First-principles data

Calculations on Rb3Au3Bi2 [R-3m] with r2SCAN+rVV10 yield an electric field gradient Vzz at Bi of 13.0 ×10²¹ V/m², an asymmetry parameter of the electric field gradient at Bi of 0.00, an absolute value of eQV_zz/h at the bismuth nucleus of 133 MHz and a highest-frequency Bi NQR line of 22.2 MHz. With DFT-r2SCAN, we obtain for LaMgGe2 [I4_1/amd] a per-atom electron population of the occupied Ge(4p) states of 3.1 and an occupied Ge 4p band center relative to the Fermi level of -3.16 eV. With DFT-r2SCAN, we obtain for Sr3Cu [Pnma] a distance between the nearest strontium and copper atoms of 3.13 Å. Calculations on RbCrSnTe3 [P2_1/m] with r2SCAN+rVV10 yield a site-resolved magnetic moment (Cr) of 3.21 μ_B. With r2SCAN+U+rVV10, we obtain for Rb2NaTiCl6 [Immm] a net magnetization of 0.044 T. With r2SCAN+rVV10, we obtain for Ba6AuN3 [P2_1/m] an E_f of -0.65 eV/atom. With r2SCAN+U, we obtain for CrSbO4 [I-4m2] a rigidity modulus of 79.6 GPa, a Young's modulus of elasticity of 206 GPa, a ν of 0.29, a mass density of 5.45 g/cm³, a modulus of hydrostatic compression of 162 GPa and an AU of 1.4. With r2SCAN shifted to the HSE06 gap, we obtain for Al(SeO4)F [C2/c] a long-wavelength refractive index of 1.65, a clamped-ion dielectric permittivity ε(∞) of 2.72, a refractive index at a wavelength of 589 nm of 1.67, a long-wavelength birefringence of 0.009, a birefringence (λ = 589 nm) of 0.009 and a reciprocal dispersive power of 62. With DFT-r2SCAN, we obtain for YScS [P3m1] an average interband contribution to Im(ε) in the 800–2500 nm range of 26. Calculations on SrLaAl4 [F-43m] with DFT-r2SCAN yield an intraband plasma frequency of 3.90 eV, a Fermi-surface rms average of vF of 5.15 ×10⁵ m/s and a resistivity–mean free path product (ρλ) of 17.8 ×10⁻¹⁶ Ω m². Calculations on Ag7ZnGa2Sn2 [Cmmm] with DFT-r2SCAN yield a perceptual lightness L* of 89, a CIELAB a* of 0.00, a b* of 0.00 and a C*ab of 1. With r2SCAN+rVV10, we obtain for CsMg3ZnAs3 [Pmm2] a per-atom electron population of the occupied As(4p) states of 4.9 and a centroid of the occupied As 4p PDOS (E_VBM = 0) of -1.81 eV. Calculations on Mg3In4Bi5 [C2/m] with r2SCAN+rVV10 yield a ρλ along the worst axis of 34.6 ×10⁻¹⁶ Ω m². Calculations on CsCaVO4 [P21/m] with DFT-r2SCAN yield an average net Bader charge per Cs atom of 0.88 e, an average net Bader charge per Ca atom of 1.61 e, an average net Bader charge per V atom of 2.20 e and an average net Bader charge per O atom of -1.17 e. With DFT-r2SCAN, we obtain for Hf2RuZn [P4/mmm] a distance between the nearest hafnium and ruthenium atoms of 2.82 Å and a distance between the nearest hafnium and zinc atoms of 2.82 Å. With r2SCAN+rVV10, we obtain for Sr3CaSe4 [Cmmm] an elastic stiffness C44 of 24.2 GPa, an elastic stiffness C55 of 48.4 GPa and an elastic stiffness C66 of 24.3 GPa. With DFT-r2SCAN, we obtain for LaCuAgSn2 [I-4m2] an electronic density of states N(EF) with SO coupling of 0.28 per eV per atom. Calculations on LaP6N12H4 [Aem2] with DFT-r2SCAN yield an energy separation between the spin-up and spin-down valence band maxima of 4.22 eV and a spin splitting between the conduction band edges of 0.21 eV. Calculations on yavapaiite-type BaZr(PO4)2 with DFT-HSE06 yield a theoretical direct band gap of 6.20 eV and a bandgap calculated with spin–orbit coupling (SOC) of 6.17 eV. Calculations on BaBe13 [Fm-3c] with DFT-r2SCAN yield an average net Bader charge per Ba atom of 1.03 e and an average net Bader charge per Be atom of -0.08 e. Calculations on SrCa2I6 [C2/m] with r2SCAN+rVV10 yield an average net Bader charge per Sr atom of 1.53 e, an average net Bader charge per Ca atom of 1.53 e and an average net Bader charge per I atom of -0.76 e. With DFT-r2SCAN, we obtain for ZrPd3Ge2 [Pmc21] an interband ε2 at 3 eV of 15 and an interband ε2 at 5 eV of 8.8. Calculations on MgAu12Al6 [R-3] with DFT-r2SCAN yield an E_f of -0.31 eV/atom. Calculations on SrAg3Sb2 [C2/m] with DFT-HSE06 yield a bandgap calculated with spin–orbit coupling (SOC) of 0.00 eV. Calculations on KBaSiO3(OH) [P2_1] with DFT-r2SCAN yield a distance between the nearest hydrogen and oxygen atoms of 1.00 Å, a distance between the nearest silicon and oxygen atoms of 1.62 Å, a distance between the nearest potassium and oxygen atoms of 2.63 Å and a distance between the nearest barium and oxygen atoms of 2.64 Å. Calculations on La2Cu4Ga3Si [P-4m2] with DFT-r2SCAN yield a ρλ along the worst axis of 25.1 ×10⁻¹⁶ Ω m². Calculations on Ag3SbF12 [P-1] with DFT-r2SCAN yield a bulk modulus of 22 GPa. With DFT-r2SCAN, we obtain for Hf2NbRu5B2 [P4/mbm] an average interband contribution to Im(ε) in the 800–2500 nm range of 15. With DFT-r2SCAN, we obtain for TaV2PtN [P4/mmm] a small-sphere absorption in water over the 400–700 nm range of 12 μm²/μm³ and a small-sphere absorption in water over the 700–1350 nm range of 4.2 μm²/μm³. Calculations on LaAgGe2S6 [C2/c] with DFT-r2SCAN (remark: elastically unstable) yield an elastic stiffness C46 of -7.9 GPa. With DFT-r2SCAN, we obtain for Li3Sc3GeS8 [R-3m] an absolute value of eQV_zz/h at the scandium nucleus of 5.80 MHz, a highest-frequency Sc NQR line of 1.24 MHz, an electric field gradient Vzz at Ge of -1.59 ×10²¹ V/m², an asymmetry parameter of the electric field gradient at Ge of 0.00, an absolute value of eQV_zz/h at the germanium nucleus of 7.55 MHz and a highest-frequency Ge NQR line of 1.26 MHz. Calculations on CaBi2IrO8 [Cmmm] with DFT-r2SCAN yield a volume per atom of 13.7 A^3/atom.